DFT-HSE06 run on Cu3AgZn2Si2S8 (C2) finished: calculated band gap = 2.89 eV
DFT-HSE06 run on (11-20)-oriented TaNiCu surface (P-6m2), 6.2 Å thick layer finished: calculated band gap = 0.00 eV
r2SCAN+rVV10 run on (110)-oriented MgSc3Ni2 surface (P4/mmm), 6.7 Å thick layer finished: calculated band gap = 0.00 eV
WC run on Ti2TaSi4Ge2 (C2) finished: calculated band gap = 0.00 eV